{"formula": "TaSeS", "sg": "P-3m1", "xc": "r²SCAN+rVV10", "ħω_p (intraband, unscreened) [eV]": 2.02, "unscreened plasma energy (minimum over polarisation directions) [eV]": 0.81, "energy of the lowest plasmon mode [eV]": 0.71, "transparency bandwidth above the plasmon resonance [eV]": 0.54, "solar absorptance αs (opaque) [%]": 70, "luminous transmittance of a 10 nm thick film [%]": 56}
{"formula": "CaRu2PN", "sg": "Cmcm", "xc": "r2SCAN", "ħω_p (intraband, unscreened) [eV]": 3.91, "unscreened plasma energy (minimum over polarisation directions) [eV]": 3.03, "energy of the lowest plasmon mode [eV]": 19.38, "solar absorptance αs (opaque) [%]": 44, "luminous transmittance of a 10 nm thick film [%]": 21, "hyperbolic bandwidth [eV]": 0.00}
{"formula": "LaNi3Ga2", "sg": "P6/mmm", "xc": "r2SCAN", "ħω_p (intraband, unscreened) [eV]": 4.90, "unscreened plasma energy (minimum over polarisation directions) [eV]": 3.51, "energy of the lowest plasmon mode [eV]": 13.83, "localized surface plasmon resonance quality factor −ε1/ε2 at 633 nm": 0.29, "solar absorptance αs (opaque) [%]": 41, "luminous transmittance of a 10 nm thick film [%]": 37}
{"formula": "Pd3Ag5", "sg": "Cmmm", "xc": "r2SCAN", "ħω_p (intraband, unscreened) [eV]": 6.68, "localized surface plasmon resonance quality factor −ε1/ε2 at 633 nm": 0.42, "solar absorptance αs (opaque) [%]": 35, "luminous transmittance of a 10 nm thick film [%]": 34, "hyperbolic bandwidth [eV]": 0.00, "interband ε2 averaged over 800–2500 nm": 9.8}